Computed values

formula; symmetry; method; result
Na2PbUO6; R3; r2SCAN; "effective mass of holes in the a–b plane 1.1 mₑ; hole mass parallel to the c-axis 1.1 mₑ"
SrS4O13; C2/c; r2SCAN; "hole effective mass mh* at 3° from [001] 7.2 mₑ; mh* (3° from a*) 44 mₑ"
NaInGeTe4; I-4; r²SCAN+rVV10; "effective mass of holes in the a–b plane 1.1 mₑ; hole mass parallel to the c-axis 1.3 mₑ"
Ag3SiF7; Cm; r2SCAN; "hole effective mass mh* at 2° from [001] 3.3 mₑ; hole mass along the b-axis 11 mₑ; mh* (2° from a*) 25 mₑ"
Y2(CN2)NCl; Cmmm; r2SCAN; "hole mass parallel to the c-axis 0.65 mₑ; hole mass along the b-axis 3.2 mₑ; mh* (∥ a) 4.2 mₑ"
FrAgCu2Se2; C2/m; r²SCAN+rVV10; "hole mass along the b-axis 0.33 mₑ; hole effective mass along [101] 1.4 mₑ; mh* at 20° from [10−1] 2.1 mₑ"
BeNiPdO4; Imma; r²SCAN+U; "mh* (∥ a) 0.85 mₑ; hole mass along the b-axis 5.5 mₑ"
CdNiSnO4; Imma; r²SCAN+U; "mh* (∥ a) 0.80 mₑ; hole mass along the b-axis 17 mₑ"
C13H12Br2N2Zn; P-1; r²SCAN+rVV10; "hole effective mass mh* at 8° from [100] 1.1 mₑ; hole effective mass mh* at 10° from [001] 2.5 mₑ"
BSeF; C2/m; r²SCAN+rVV10; "hole mass along the b-axis 0.16 mₑ; hole effective mass mh* at 5° from [001] 5.8 mₑ; mh* (5° from a*) 7.7 mₑ"
K3MoCl6; P2_1/c; r²SCAN+U+rVV10; "hole effective mass mh* at 3° from [100] 7.5 mₑ; hole mass along the b-axis 16 mₑ"
CsRbS; P4/nmm; r²SCAN+rVV10; "effective mass of holes in the a–b plane 3.9 mₑ; hole mass parallel to the c-axis 2.8 mₑ"
Sr3In2O5Br2; I4/mmm; r²SCAN+rVV10; effective mass of holes in the a–b plane 0.53 mₑ
AgHg2AsO4; Pbam; r2SCAN; "hole mass parallel to the c-axis 0.48 mₑ; hole mass along the b-axis 1.1 mₑ; mh* (∥ a) 1.8 mₑ"
Dy2Ti2O5Se2; I4/mmm; r2SCAN; effective mass of holes in the a–b plane 0.47 mₑ
double perovskite Gd2ZnTiO6; -; r2SCAN; "hole mass along the b-axis 2.6 mₑ; hole effective mass mh* at 7° from [100] 2.9 mₑ; valence-band hole effective mass at an angle of 7° to the reciprocal axis c* 4.7 mₑ"